Formula, Symmetry, System, Theory, Magnetic moment [μ_B/atom]
MoV₂O₆, "P4₂/mnm, tetragonal", -, HSE06 hybrid DFT, 0.22
MnLiC₂O₆, "R-3, rhombohedral", -, r2SCAN meta-GGA, 0.40
Co₆Ti₇B₈, "P6/m, hexagonal", -, DFT (PBE), 0.00
Ni₃Co₃Fe₂, "P4mm, tetragonal", -2.25% strain applied along the [110] axis, DFT (PBEsol), 1.45
SrCaMn4O8, Immm, -, PBE+U, 0.00
Ni₆FeMn, "P4/mmm, tetragonal", (100)-plane biaxial strain: +0.5%, DFT-LDA, 1.23
BiCr2SbO6, R3, -, PBE+U, 0.60
Mn7Fe4CuO16, C222, -, r2SCAN meta-GGA, 0.71
ReSbBr, "P-6m2, hexagonal", -, HSEsol, 0.49
VTe2, -, "sheet, +1.5% uniaxial strain in its plane, at right angles to a shortest lattice vector", DFT-LDA, 0.19
VLaCa₂O₆, "P2₁/c, monoclinic", -, PBE+U, 0.00
Cu₂MoV₃O₈, "C2/m, monoclinic", -, PBE+U, 0.07